Computed values

## the reaction BHN(CH3)2* → BN(CH3)2* + H* on Mo(321)
optB88-vdW//rev-vdW-DF2 results
remark: the same calculation in rev-vdW-DF2 missed its lab check
reaction barrier measured from the adsorbed reactant: 0.19 eV

## the reaction Ir(acac)3* → Ir(CH3C(O)CC(CH3)O)(acac)2* + H* on Ir(111) precovered with 23.6 B per nm², 1.61 nm² cell, acac: acetylacetonate
rev-vdW-DF2 results
remark: this method missed its lab check on clean surfaces' barriers; the search may have missed a lower arrangement of the layer
reaction barrier measured from the adsorbed reactant: 1.53 eV
saddle-point energy with respect to the gaseous reactant: -0.17 eV

## the reaction OCHC(O)O* → OC(O)CO* + H* on Cu(111)
RPBE//rev-vdW-DF2 results
reaction barrier measured from the adsorbed reactant: 1.50 eV

## the reaction C2H5* → C2H4* + H* on Al/Sc-terminated Al3Sc(111)
RPBE//rev-vdW-DF2 results
reaction barrier measured from the adsorbed reactant: 0.78 eV